First-principles data

crystal & case & theory & remark & harmonic wavenumber [cm-1] \\
\hline
(101) surface of α-cristobalite SiO2 with 4.9 Q³ silanols/nm² & band of the O-H stretch of hydrogen-bonded OH bonded to Si (one mode per cell) at the reacting site after the step O-HfCl3* + NH3 → O-HfCl2(NH2)* + HCl (earlier: HfCl4 binds at O-H and loses Cl as HCl), 1.6 nm² surface cell & PBEsol & such values missed their lab check in r2SCAN+rVV10; the product may have lower forms & 2720 \\
H-covered Si(001)-2×1 & band of the wag of BH2 bonded to two Si (mixed with the antisymmetric Si-B stretch of BH2 bonded to two Si; bend of SiH bonded to B and two Si; one mode per cell) at the reacting site after the step BH3(g) + H* → BH2* + H2(g) (at a surface Si atom), 2.4 nm² cell & rev-vdW-DF2 & the product may have lower forms & 750 \\